DFT results

Compound; Case; Method; Remark; Shortest Zn-O bond distance [Å]; Maximum Zn–O bond length [Å]
hydroxylated wurtzite ZnO(0001), with 5.6 bridging OH per nm²; "surface Zn atom (bonded to 4 O; 1.3 Å below the adsorbate-free surface's top heavy atom; one of 2 alike) beside intact adsorbed H2O2, coverage 0.92 per nm²"; r²SCAN+rVV10; "the slab has an unscreened polarization field; at best metastable, as a reacted form is lower; a bond of the surface opens"; 1.95; 2.08